Calculated properties

divanadium nitride [P-31m, No. 162], Cd(V) center, chemical-potential range limited by precipitation of the pure elements or by vacancies forming spontaneously, without other compounds as competing phases / RPBE on r2SCAN geometries (remark: not checked against measurements) / dissolution energy of Cd from bulk Cd (V-rich): 4.25 eV / dissolution energy of Cd from bulk Cd (N-rich): 2.98 eV
(101)-oriented α-cristobalite SiO2 with a single-silanol surface concentration of 4.9 × 10¹⁴ cm⁻², Ru atom (in a molecule with no bond to the surface; bonded to 8 C) of intact adsorbed RuCpEt(CO)2, areal coverage of 0.61 per square nanometer / PBEsol ΔSCF on r2SCAN+rVV10 geometries (remark: not checked against measurements; less sure for a transition metal in a compound) / core-level Ru 3d5/2 binding-energy shift (relative to Ru bonded to 8 C in gaseous RuCpEt(CO)2): 0.26 eV
adlayer of NH2 on Al/Cu-terminated θ-CuAl2(101), in-plane cell area 1.41 nm² / rev-vdW-DF2 / work function at an adsorbate density of 0.7 nm⁻²: 4.29 eV / average QTAIM (Bader) charge per adsorbate at 0.7 nm⁻²: -0.69 e / work function at an adsorbate density of 7.1 nm⁻²: 2.65 eV / average QTAIM (Bader) charge per adsorbate at 7.1 nm⁻²: -0.81 e
2H-WSe2 (P63/mmc) with Sb on 2.08% of the Se sites (6.7×10²⁰ cm⁻³), bulk layered crystal, periodic array of neutral dopants, at the undoped r2SCAN+rVV10 lattice, no spin-orbit coupling / HSE06 on r2SCAN+rVV10 geometries (remark: this method missed its lab check; the sampled k-points may miss some valleys) / hole optical mass in the jellium-doped pure host at equal carrier density: 0.757 m_0 / unscreened plasma energy of the pristine host with as many holes and a uniform compensating background charge: 1.11 eV
monoclinic hafnium oxide, N(O)–Ta(Hf), charge -1, spin 1/2, on the O site with 4 Hf at a mean 2.20 Å, about C1 symmetry, nucleus: Hf with 6 O at 2.05 to 2.26 Å and 1 N at 2.12 Å, 3.34 Å from the atom with the most spin / HSE06 (remark: hardly checked against measurements for such a metal; the isotropic part lacks core polarization) / ¹⁷⁷Hf principal hyperfine coupling constant (smallest in magnitude): 18.2 MHz / hafnium-177 hyperfine interaction tensor eigenvalue with the middle absolute value: 19.1 MHz / ¹⁷⁷Hf A-tensor eigenvalue of largest magnitude: 19.4 MHz
the gas-phase abstraction Rh(MeCp)(chd) + Cl → Rh(cyclo[C(CH2)CHCHCHCH])(chd) + HCl, chd: 1,3-cyclohexadiene / r2SCAN-D4//ωB97X-D3(BJ) (remark: the same calculation in ωB97M-V missed its lab check on activation energies; the saddle lies below the separated products; a lower saddle may exist) / ΔH‡(298 K) relative to separated reactants on the doublet surface: -105.3 kJ mol⁻¹
HfZrO4 [Pc], La on Zr's site next to Sr on Hf's site, polar orthorhombic phase, Hf and Zr in alternate (001) planes, charge -1 / r2SCAN (remark: such values missed their lab check) / ΔE_B(O 1s) w.r.t. perfect bulk (initial-state approx., 1 atom, 1.7 Å from defect center): 2.47 eV / ΔE_B(O 1s) w.r.t. perfect bulk (initial-state approx., 1 atom, 1.9 Å from defect center): -0.40 eV / ΔE_B(O 1s) w.r.t. perfect bulk (initial-state approx., 1 atom, 2.3 Å from defect center): -0.51 eV / ΔE_B(O 1s) w.r.t. perfect bulk (initial-state approx., 1 atom, 2.8 Å from defect center): -0.39 eV / O 1s binding energy shift from the defect-free crystal in the initial-state approximation, for one atom 3.0 Å from the defect centre (lower value of 2 site types at this distance): -0.57 eV / initial-state O 1s core-level shift (CLS, binding-energy scale) from pristine bulk for one atom in the shell 3.0 Å from the defect center, higher in value of the shell's 2 site classes: -0.44 eV
FSG (SiOF) with 7 at.% F (modeled as Si36F8O68), reaction Si-O + HBr → Si-Br + H-O of one molecule with one Si-O bond, for one 1.62 Å bond between the attacked Si (bound to 1 F, 3 O) and the leaving O (bound to 2 Si, bond angle 122°), selected for a low-energy transition state / r2SCAN+rVV10 (remark: not checked against measurements; the glass is a bond-switching model) / initial-state energy (molecule next to the bond) referenced to the free gas and the bare glass: 0.04 eV
a Si dangling bond (backed by three N) with added SH near the interface of Si3N4 on the polar faces of GaN, 1.0 Å into the amorphous Si3N4 from interface 2, the N face, (000-1), of GaN against Si3N4 / HSE06 (remark: one site in one model; the site was built around H, so may be tight; a lower structure may be missing; the passivant also bonds to other atoms; the passivant doesn't stay bonded at the defect; the defect moves or rebonds away from this site; not checked against measurements) / passivation reaction energy (negative if exothermic) exchanging atoms with orthorhombic S8 and H2 molecules (Fermi level at mid-gap of GaN): -1.30 eV / passivation energy E_pass (H2S in, 1/2 H2 out, negative = exothermic) at midgap Fermi level of GaN: -0.87 eV
reaction (EtCp)* → cyclo[C(CHCH3)CHCHCHCH]* + H* on Ni/Si-terminated NiSi(010) (axes b < a < c) / harmonic transition-state theory on RPBE//rev-vdW-DF2 / log10 k_f(200 °C) in s⁻¹: 6.6 / log10 k_f(300 °C) in s⁻¹: 7.8 / log10 k_f(400 °C) in s⁻¹: 8.7 / log10 of the backward rate constant in site⁻¹ s⁻¹ at 300 °C and unit coverages: 4.5
ZrSe2/CdCl2 heterostructure (ZrSe2 bottom, CdCl2 top), layers parallel, midway between AbC AbC and AbC BcA stacking, sites labeled bottom to top, uppercase for anions and lowercase for cations, strained to the same lattice parameter / HSE06-D3(BJ) on r2SCAN+rVV10 geometries (remark: not checked against measurements; sensitive to the layer spacing, which this method didn't relax) / ΔE relative to AbC AbC stacking: 24.75 meV per unit cell
monoclinic gallium oxide, Pd(Ga) center, Ga site in a shell of 6 O, mean radius 2.00 Å, charge states 0 and -1 with net moments of 1 μB and 2 μB respectively / HISS + one-dimensional multiphonon theory with HSE06 coupling (remark: such values missed their lab check badly, and real capture can be far faster) / electron trapping cross-section at 300 K, direct multiphonon mechanism, trap charge 0 before capture: 6.2e-16 cm²
boron at the coincidence-lattice interface between Ir(111) and the N-terminated (000-1) face of wurtzite-structure AlN, 0.77 nm² of interface per solute atom, surface cell ratio 4:3, relative rotation 30°, residual AlN strain 1% / 1% / r2SCAN (remark: this method missed its lab check; an idealized interface, with no sites tried inside the AlN; the fracture surfaces are metastable; includes a transfer of charge that parted faces wouldn't have) / effect of solute on work of separation, per solute atom, Rice-Wang (positive = cohesion-enhancing, negative = embrittling), AlN-side fracture surface carrying the solute: -2.59 eV / ΔW_sep (solute on the AlN fracture surface): -0.54 J m⁻²
aqueous Si–Si hydrolysis of the silicon model cluster SiH2(SiH3)–SiH3, direct mechanism in pure water, no adduct, 4 extra explicit H2O / DLPNO-CCSD(T)/CBS//B3LYP-D4 plus ωB97M-V/SMD solvation (remark: this method missed its lab check; the change with temperature is unreliable) / log10 of the Eyring rate constant per bond (s⁻¹) in pure water at 80 °C: -10.5 / log10 of the Eyring rate constant per bond (s⁻¹) in pure water at 160 °C: -7.8
the aqueous cleavage of the Si-O bond of Si(OSiH3)(OH)2-OSiH3 (a cluster model of SiO2) by acid hydrolysis with H3O⁺, 2 further explicit waters, etchant at 1 mol/L, associative path / PBE0-D3(BJ)/SMD//B3LYP-D4 (remark: this method missed its lab check; probably too high, as the hydronium must stay beside the bond) / free energy of activation ΔG_act (25 °C, max. rise from reactants or any prior minimum): 86.5 kJ mol⁻¹ / log10(k_Eyring/s⁻¹) per bond at 25 °C with 1 mol/L etchant: -2.4
boron nitride [F-43m, No. 216], N PKA, PKA coordinated by 4 B, 184-atom supercell, 0 K, recoil direction [-0.2 -1 -0.57], 29° from the direction to a bonded neighbor, impact parameter 0.8 Å with the B atom 1.4 Å ahead, single trajectory, PKA energy 35.7 eV / r2SCAN (remark: not checked against measurements) / stored energy E_stored of the displacement damage after structural relaxation: 14.61 eV
cyclo[CH2CH2CH2CH2CH2] adsorbed on Sc/Si-terminated ScSi(010) (axes c < a < b) / optB88-vdW//rev-vdW-DF2 (remark: the same calculation in rev-vdW-DF2 missed its lab check) / adsorption energy E_ads (negative = bound): -0.63 eV / reaction energy of formation from gaseous CH4 and gaseous H2: 2.85 eV
polar orthorhombic (Pca21) HfO2 with La on 6.25% of the cation sites and V on 6.25% of the cation sites, stress-free, one quasi-random Hf28La2V2O64 cell, uniform polarization reversal with the polar and spacer layers swapping roles / PBEsol (remark: the same calculation in r2SCAN+rVV10 missed its lab check; another path to the same state is lower; real films switch at far lower fields) / intrinsic coercive field from the maximum slope of the switching path, forward: 8.8 MV/cm / intrinsic coercive field for backward switching, from the steepest slope of the energy path: 9.3 MV/cm
β-Si3N4 (10-10) surface without adsorbates, C atom (in CH3Ga; bonded to 3 H and Ga) of reacted GaMe3 (split into CH3Ga (on N) and 2 × CH3 (on Si)), areal coverage of 0.76 per square nanometer / r2SCAN on r2SCAN+rVV10 geometries (remark: other products may be lower) / ground-state partial charge on C from Bader analysis: -0.45 e / QTAIM charge of C in the presence of the core hole, including the hole's charge: -1.23 e / screening electrons gained by the adsorbate with the core hole (Bader count, which overstates charge transfer): 0.30
hydroxyl-terminated α-Al2O3(0001) (15.3 μ-OH/nm²), band of the bend of OH bonded to two Al (mixed with the rock of CH3 bonded to Si; the 3rd highest in wavenumber of 3 such; 5 modes per cell) at the reacting site before the step O-SiMe3* + Al2Me6 → O-Al2Me5* + SiMe4 (earlier: SiMe3(NMe2) binds at O-H and loses NMe2 as HNMe2), in-plane cell area of 1.4 nm² / PBEsol (remark: not checked against measurements; rough, from few k-points) / sum of the two in-plane components of the infrared intensity per cell: 740 km/mol
wet-etch reaction in which aqueous HF2⁻ breaks the Si-Si bond of silicon modeled as a SiH(SiH3)2-SiH3 cluster, with 1 more explicit water and 1 M etchant, adduct-forming associative path / ωB97M-V/SMD//B3LYP-D4 (remark: this method missed its lab check; rough, as its top isn't a saddle; with so few waters the barrier may be far off) / free energy of activation ΔG_act (25 °C, max. rise from reactants or any prior minimum): 115.5 kJ mol⁻¹ / log10(k_Eyring/s⁻¹) per bond at 25 °C with 1 mol/L etchant: -7.5 / decimal logarithm of the second-order Eyring rate coefficient per bond in dm³ mol⁻¹ s⁻¹ at 25 °C and infinite dilution: -7.5
hydroxylated monoclinic ZrO2(-111), with 4.5 bridging OH per nm², F atom (bonded to C; one of 3 alike) of intact adsorbed CF3COOH, coverage 0.75 per nm² / HSE06 ΔSCF on r2SCAN+rVV10 geometries (remark: its lab check passed, but had no case like this; at best metastable, as a reacted form is lower; a bond of the surface opens) / binding energy E_b of the fluorine 1s level with respect to the vacuum level of the surface without adsorbates (calibrated to one measured line): 692.68 eV
hydrolysis of the Si–Ge bond in the SiGe cluster model SiH2(GeH3)-GeH3 by H2O in aqueous solution, 6 additional explicit water molecules, pure water, associative mechanism / PBE0-D3(BJ)/SMD//B3LYP-D4 (remark: this method missed its lab check) / Gibbs energy change ΔG for forming the prereaction complex from the separated reactants at 25 °C: 20.6 kJ mol⁻¹ / Gibbs energy change from the separated reactants to the first intermediate (adduct) at 25 °C: 87.8 kJ mol⁻¹ / free energy of the second transition state (Si–Ge bond breaking) relative to the isolated reactants at 25 °C: 100.3 kJ mol⁻¹ / Gibbs free energy of the second intermediate (bond cleaved, new group on the central atom) relative to the separated reactants at 25 °C: 89.1 kJ mol⁻¹ / product-complex free energy at 25 °C, referenced to the free reactants: -19.1 kJ mol⁻¹
bare Mo(110) surface, band of the in-plane vibration of H bonded to three Mo (the higher in wavenumber of 2 such; one mode per cell) at the reacting site after the step AlHMe2 → AlMe2* + H*, in-plane cell area of 1.1 nm² / PBEsol (remark: such values missed their lab check in r2SCAN+rVV10; the product may have lower forms) / harmonic vibrational frequency: 823 cm-1
aluminum nitride [P6_3mc, No. 186], Mg interstitial at the c-type screw TD, b = [0001], line direction [0001], lowest-energy core found, one defect every 10.0 Å along the line / r2SCAN (remark: not checked against measurements) / Fermi level above the bulk VBM at which the defect at the core changes between charge states +1 and 0: 1.75 eV / Fermi level above the bulk VBM at which the defect at the core changes between charge states 0 and -1: 3.01 eV / bulk defect level (+2/0) above E_v: 4.13 eV / bulk defect level (0/-1) above E_v: 4.74 eV
3C-gallium phosphide, Si(P) center, charge 0, spin 1/2, about Cs symmetry, nucleus: P with 4 Ga at 2.36 to 2.39 Å, 3.82 Å from the atom with the most spin, mean of 2 alike / PBEsol on HSE06 geometries (remark: probably depends on the cell's size; sensitive to the k-mesh; the isotropic part lacks core polarization; in a test radical the isotropic part was over 25% off the all-electron value) / ³¹P Fermi contact hyperfine constant: 17.8 MHz / ³¹P anisotropic hyperfine coupling constant b (A∥ = a + 2b): 16.1 MHz
hydroxylated wurtzite ZnO(0001), with 5.6 bridging OH per nm², surface Zn atom (bonded to 3 O, and to O of the adsorbate; 1.3 Å below the adsorbate-free surface's top heavy atom) beside intact adsorbed hexafluoroacetylacetone (enol), coverage 0.92 per nm² / r2SCAN ΔSCF on r2SCAN+rVV10 geometries (remark: its lab check passed, but had no case like this; the slab has an unscreened polarization field; the slab's own field lowers the top's lines by roughly 0.2 eV against the substrate's; its calibration, in a metal, may not carry over; a bond of the surface opens) / binding energy E_b of the zinc 2p3/2 level with respect to the vacuum level of the surface without adsorbates (calibrated to one measured line): 1024.08 eV
the transition state of the gas-phase protolysis ReF6 + CH3CH(CH3)OH → Re(CH3CH(CH3)O)F5 + HF, doublet path / ωB97X-D3(BJ) / bond-breaking Re···F distance: 2.21 Å / Mayer bond order of the breaking Re–F bond: 0.45 / bond-breaking H···O distance: 1.28 Å / Mayer bond order of the breaking H–O bond: 0.34 / bond-forming Re···O distance: 1.97 Å / MBO of the forming Re–O bond: 0.87
rutile germanium dioxide [P4_2/mnm, No. 136], Cl(O)–Va(O), ground-state configuration along the migration path / HSE06 (remark: not checked against measurements) / lowest eigenvalue of the elastic dipole tensor in charge state +1, with the Fermi level at the VBM (positive for lattice expansion): -2.6 eV / median eigenvalue of P_ij for q = +1 and E_F = E_v (positive = lattice expansion): 13.2 eV / largest principal value of the elastic dipole tensor in charge state +1 with the Fermi level at the VBM (positive for lattice expansion): 20.8 eV
a-Ga-Zn-O (cation ratio Ga:Zn = 5:1), Ga atom (bonded to 4 O; to 5 O without the defect; 3.47 Å from the defect) at two interstitial H from a split H2 (charge 0; as one H on metal and a hydroxyl; the metals nearest to either H are Ga at 1.6 Å, Ga at 2.4 Å, Ga at 2.5 Å, Zn at 2.8 Å and Ga at 3.0 Å) / r2SCAN (remark: not checked against measurements; a learned potential made the glass; with the core hole its sign may differ) / initial-state Ga 1s core-level shift (CLS) from the mean Ga binding energy in the defect-free film: 0.00 eV / initial-state contribution to the Ga 1s binding energy shift, referenced to the same atom with no defect present: -0.09 eV
ZnTe (F-43m) with a substitutional nitrogen concentration of 1.1×10²¹ cm⁻³ (6.25% of the tellurium sublattice), non-SOC calculation, ordered array of charge-neutral dopants, undoped r2SCAN+rVV10 cell parameters / r2SCAN (remark: not checked against measurements) / E_VBM − E_F: 0.203 eV / Fermi level position below the conduction band minimum: 1.501 eV
F2 over fluorinated c-In2O3(111) (bixbyite, 3.4 F_br per nm²), coverage 0.56 × 10¹⁴ cm⁻², molecular state / r2SCAN+rVV10 (remark: at best metastable, as a reacted form is lower in r2SCAN+rVV10) / adsorption-induced deformation energy of the surface: 0.14 eV / molecular deformation energy on adsorption: 0.52 eV / adsorbate-slab interaction energy, excluding deformation energies: -1.12 eV / ΔE_c,nl on adsorption (nonlocal dispersion term): -0.11 eV / zero-point energy change upon adsorption (ΔZPE): 0.02 eV / highest harmonic vibrational frequency of the adsorbate: 545 cm-1